Calculated properties

According to DFT (r2SCAN), tantalum trialuminide (TaAl3) (I4/mmm) (D022 structure, under a constant hydrostatic tension of 2 GPa) has an a-axis lattice constant of 3.851 Å and a lattice constant c of 8.538 Å.
According to ωB97M-V/SMD//B3LYP-D4, the second intermediate in the aqueous oxidation of the Si-As bond of SiH2(OH)-AsH2 (a cluster model of arsenic-doped silicon) by H2O2 with HCl (3 further explicit waters, etchant at 1 mol/L, its parts already together, multistep oxidation; at this point: adduct) has a Wiberg bond index of the Si–As bond to the leaving group of 0.95, an intrinsic atomic orbital partial charge on the central silicon atom of 0.92 e and a leaving-arsenic IAO charge of -0.09 e.
At the DFT (r2SCAN) level, an O atom (bonded to 3 Ga; to 4 Ga without the defect; 2.50 Å from the defect) at interstitial H (charge -1; as a hydroxyl; nearest metals Ga at 2.5 Å, Ga at 2.5 Å, Ga at 2.6 Å, Ga at 2.6 Å and Ga at 3.0 Å) in amorphous indium gallium oxide with an atomic In:Ga ratio of 1:5 (remark: not checked against measurements; a learned potential made the glass; metals trap two of the electrons, and in HSE06 such forms are almost never as stable as charge +1; without the cell's charged background, about 0.2 eV higher per unit of positive charge; with the core hole its sign may differ) shows an O 1s BE shift (initial state only) vs. mean O BE of the defect-free film of -0.58 eV and a defect-induced initial-state shift in the O 1s binding energy of the same atom of -0.85 eV.
According to rev-vdW-DF2, O diffusion in bulk Ru (remark: the same calculation in r2SCAN missed its lab check) has an energy difference between substitutional O and the most stable state of O there of 0.30 eV and an energy difference between interstitial O and the most stable state of O there of 0.00 eV.
At the ωB97X-D3(BJ) level, gaseous YH(NEtMe)2⁻ (doublet, anion of: bis(ethylmethylamido)hydridoyttrium) shows a lowest Hirshfeld spin population on one ethylmethylamido ligand of 0.05 and a highest Hirshfeld spin population on one ethylmethylamido ligand of 0.07.
According to r²SCAN on HSE06 geometries, vanadium (V, which isn't a vacancy) on Zr's site in monoclinic ZrO2 (P21/c) (charge -2, spin 3/2, about C1 symmetry, nucleus: O with 2 Zr at 1.97 to 2.09 Å and 1 V at 2.05 Å, 2.05 Å from the atom with the most spin) has an e²qQ/h for ¹⁷O of 0.33 MHz and a Voronoi spin population of the atom of 0.038 electrons.
According to CCSD(T)//ωB97X-D3(BJ), the gas-phase dissociative ionization e⁻ + SeMe(tBu) → SeMe + tBu⁺ + 2 e⁻ (remark: not checked against measurements) has a thermochemical threshold at 0 K of 9.35 eV.
According to DFT (r2SCAN), a Ga atom (bonded to 5 O; 3.43 Å from the defect) at an O vacancy holding one H (charge +1; as H on metal; the missing O was bonded to 1 In and 3 Ga; nearest metals Ga at 1.9 Å, Ga at 2.1 Å, Ga at 2.5 Å, In at 2.5 Å and Ga at 3.2 Å) in In-Ga-Zn oxide (amorphous, 1:4:1 metal atomic ratio) (remark: such values missed their lab check; a learned potential made the glass; the sign means little, as η is near 1) has a ⁷¹Ga QCC (C_Q) of 12.0 MHz and an asymmetry parameter of the nuclear quadrupole interaction of 0.93.
At the ωB97M-V/SMD//B3LYP-D4 level, the first transition state in the aqueous cleavage of the Si-N bond of Si(NHSiH3)(NH2)2-NHSiH3 (a cluster model of silicon nitride) by F⁻ with NH4⁺ (3 further explicit waters, etchant at 1 mol/L, its parts already together, associative path; at this point: Si-F forms) shows a Wiberg bond index of the Si–N bond to the leaving group of 0.75, an intrinsic atomic orbital partial charge on the central silicon atom of 1.72 e, a leaving-nitrogen IAO charge of -1.18 e and a forming-bond Si–F Wiberg index of 0.20.
According to harmonic transition-state theory on r²SCAN+rVV10//rev-vdW-DF2, the reaction Ni(CH2CHCH2)(Cp)* → Ni(Cp)* + CH2CHCH2* on Al/Ni-terminated NiAl(110) precovered with 22.4 Ni per nm² (0.94 nm² cell) (remark: the same calculation in rev-vdW-DF2 missed its lab check on clean surfaces' barriers; the surface itself rearranges; may include the slab's own magnetism; the program warned about an electronic state; an adsorbate's ring lies on the surface, and has nearly left its metal; an adsorbed state may be short-lived; the layer rearranges into a higher form than its reference, and a lower one may exist; only an estimate, as no saddle converged; may be too fast, as any rise to the separated fragments isn't counted) has a lg(k_fwd/s⁻¹) at 200 °C of 12.0, a lg(k_fwd/s⁻¹) at 300 °C of 12.2 and a lg(k_fwd/s⁻¹) at 400 °C of 12.3.
According to r²SCAN+rVV10, a Cl atom (bonded to Si; Cl-Si 2.03 Å; one of 2 alike) of intact adsorbed Si2Cl6 on clean monoclinic HfO2(001) slab (coverage 0.95 per nm²) (remark: the surface is metastable, as it has a lower form; at best metastable, as a reacted form is lower) has a vertical offset Δz from the highest non-H atom of the pre-adsorption surface of 4.3 Å.
According to RPBE on r²SCAN geometries, Ni-site K in dinickel silicide (Ni2Si) (Pnma) (the lowest of the inequivalent sites, rich limits set by the pure elements or spontaneous vacancies, ignoring other compounds) (remark: not checked against measurements) has a dissolution energy of K from bulk K (Ni-rich) of 6.11 eV and a dissolution energy of K from bulk K (Si-rich) of 5.34 eV.
According to r²SCAN+rVV10, the band of the bend of OH bonded to Hf (mixed with the Hf-O stretch of OH bonded to Hf; torsion of OH bonded to Si; one mode per cell) at the reacting site after the step Hf-O-H* + InMe3 → Hf-O-InMe2* + CH4 (earlier: HfCl4 binds at O-H and loses Cl as HCl, then H2O replaces the grafted group's Cl with OH, releasing HCl (three times)) on hydroxylated (101) face of α-cristobalite SiO2 with 4.9 OH nm⁻² present as single silanols (1.6 nm² cell) (remark: the product may have lower forms) has a relative weight of the specified vibration in the band of 48 %.
At the rev-vdW-DF2 level, CO adsorbed on Al/Co-terminated CoAl(110) precovered with 6.6 CO per nm² (0.91 nm² cell) shows an adsorbate net charge from Bader charge analysis of -0.29 e, a ΔWF on adsorption of 0.06 eV and a maximum harmonic vibrational wavenumber of the adsorbate of 1971 1/cm.
According to harmonic transition-state theory on RPBE//rev-vdW-DF2, the reaction Hf(NH)Br* → HfBr* + NH* on Hf/N-terminated HfN(100) has a lg(k_fwd/s⁻¹) at 200 °C of -15.5, a lg(k_fwd/s⁻¹) at 300 °C of -10.5, a lg(k_fwd/s⁻¹) at 400 °C of -6.9 and a lg(k_rev/s⁻¹) at 300 °C, site-normalised, unit coverages of 8.0.
At the ωB97M-V//r²SCAN+rVV10 level, the reaction H2S(g) → SH* + H* (dissociative adsorption; SH goes to the Ga atom and H to the As atom) at two top atoms that face each other across a trough (bare Ga and bare As) on bare GaAs(110) (1.35 nm² cell) (remark: r2SCAN+rVV10 missed its lab check on barriers) shows an activation energy from the adsorbed state of 0.52 eV, a ΔETS with reactants at infinite separation as reference of -0.23 eV and an Ea,rev of 0.39 eV.
At the ωB97M-V//ωB97X-D3(BJ) level, the gas-phase dissociation YCl2(OtBu)⁻ → YCl2 + OtBu⁻ (remark: not checked against measurements) shows a fragmentation energy at 0 K of 4.42 eV.
According to DFT (r2SCAN), C-site Cl neighboring Si-site P in 4H-silicon carbide (P63mc) (4H polytype, charge +2, Cs symmetry, local vibrational mode: the highest of 3, mostly of atoms other than the defect's P, in a phonon gap) (remark: its lab check passed, but had no case like this) has a ¹²C→¹³C isotope shift of the harmonic frequency for one C atom 1.80 Å from the defect's P of -18.5 1/cm.
According to RPBE on rescaled r²SCAN geometries, a free-standing 1.04 nm diameter [100] nanowire of titanium disilicide (TiSi2) (Cmcm) (21 atoms per repeat, as Ti7Si14, 300 K, current along the wire) (remark: not checked against measurements) has a ballistic conductance at -0.2 eV relative to the Fermi level of 6.67 G₀, a ballistic conductance at -0.1 eV relative to the Fermi level of 7.79 G₀, a ballistic conductance at +0.1 eV relative to the Fermi level of 4.52 G₀ and a ballistic conductance at +0.2 eV relative to the Fermi level of 2.09 G₀.
At the binary-encounter-Bethe (BEB) theory on G0W0 levels//ωB97X-D3(BJ) level, gaseous CrO2H2 (name: dihydridodioxochromium) (remark: not checked against measurements) shows a 15 eV total electron ionisation (EI) cross-section of 0.463 Å², a 20 eV total electron ionisation (EI) cross-section of 2.00 Å², a 30 eV total electron ionisation (EI) cross-section of 4.17 Å², a 50 eV total electron ionisation (EI) cross-section of 6.22 Å², a 70 eV total electron ionisation (EI) cross-section of 6.93 Å² and a 100 eV total electron ionisation (EI) cross-section of 7.13 Å².
According to r²SCAN on HSE06 geometries, Al on Ge's site next to Si on Ge's site in α-quartz GeO2 (P3121) (charge 0, spin 1/2, about C1 symmetry, nucleus: O with 1 Si at 1.60 Å and 1 Al at 1.70 Å, 2.72 Å from the atom with the most spin) (remark: HSE06, which gave the structure, may spread the hole too far; in a test radical the isotropic part was over 25% off the all-electron value) has an isotropic hyperfine parameter a for ¹⁷O of -6.23 MHz and a ¹⁷O anisotropic hfi parameter (A∥ − a)/2 of -11.6 MHz.
According to DFT (r2SCAN), Te-site P neighboring a vacancy on the Cd sublattice in cadmium telluride (CdTe) (charge -2, C3v symmetry, local vibrational mode: the highest of 2, 2-fold degenerate) has a harmonic vibrational wavenumber of 302 1/cm and a harmonic vibrational frequency (64-site supercell, single k-point) of 302 1/cm.
According to optB88-vdW//rev-vdW-DF2, breakdown of CNH2 already adsorbed on Si-terminated Mo5Si3(110) into NH2* and adsorbed C (remark: not checked against measurements) has a ΔE of reaction with adsorbates at infinite separation of -0.02 eV.
According to ωB97M-V/C-PCM//B3LYP-D4, aqueous Si-O bond rupture in the Si(NH2)(OH)2-OSiH3 cluster model of Si oxynitride with H2F3⁻ as the etching species (3 further explicit waters, etchant at 1 mol/L, associative path) (remark: this method missed its lab check; the change with temperature is unreliable; probably overstates the barrier, as another protonated group would leave first) has a log10 of the Eyring rate constant per bond (s⁻¹) at 80 °C and 1 M etchant of 5.9.